{"compound": "Cd4ZnS4Se", "space_group": "R3m", "system": "(11-20) surface, 6.1 Å film", "method": "r2SCAN+D4", "surface energy [J/m2]": 0.57}
{"compound": "Hf2N2Se", "space_group": "P63/mmc, #194", "system": "(11-20) slab, d_slab = 5.4 Å", "method": "PET-OMat-S (machine-learned potential)", "surface energy [J/m2]": 1.22}
{"compound": "Ru2Si (ruthenium silicide)", "space_group": "Pnma, #62", "system": "(0 1 0) slab, d_slab = 4.0 Å", "method": "HSE", "remark": "doubtful: it includes the strain energy of another functional's geometry", "surface energy [J/m2]": 2.47}
{"compound": "YRe4Si2", "space_group": "P42/mnm", "system": "(001) surface, 6.2 Å film", "method": "SG4", "remark": "doubtful: it includes the strain energy of another functional's geometry", "surface energy [J/m2]": 3.19}
{"compound": "ZrHf2CN2", "space_group": "Immm, #71", "system": "(1 0 0) slab, d_slab = 9.7 Å", "method": "GGA-PBEsol", "surface energy [J/m2]": 3.28}
{"compound": "Sc2Ca2Sb2P", "space_group": "I4/mmm, #139", "system": "(1 0 0) slab, d_slab = 7.2 Å", "method": "r²SCAN", "surface energy [J/m2]": 0.71}
{"compound": "ScZr5N6", "space_group": "C2/m", "system": "(010) surface, 4.8 Å film", "method": "HISS", "remark": "doubtful: it includes the strain energy of another functional's geometry", "surface energy [J/m2]": 3.35}
{"compound": "SrNiGe2 (strontium nickel germanide)", "space_group": "Cmcm, #63", "system": "(0 0 1) slab, d_slab = 8.3 Å", "method": "LDA", "remark": "doubtful: it includes the strain energy of another functional's geometry", "surface energy [J/m2]": 1.26}
{"compound": "HfTi2SiC4", "space_group": "P3m1", "system": "(11-20) surface, 8.4 Å film", "method": "HSE", "surface energy [J/m2]": 1.87}
{"compound": "potassium dititanate (K2Ti2O5)", "space_group": "C2/m, #12", "system": "(0 1 0) slab, d_slab = 3.8 Å", "method": "GGA-PBEsol", "surface energy [J/m2]": 0.50}
{"compound": "NiAs-type barium monoxide", "system": "(11-20) slab, d_slab = 15.0 Å", "method": "HSE", "surface energy [J/m2]": 0.61}
{"compound": "ThOsSi3 (thorium osmium silicide)", "space_group": "I4mm, #107", "system": "(1 0 0) slab, d_slab = 6.3 Å", "method": "r²SCAN", "surface energy [J/m2]": 1.60}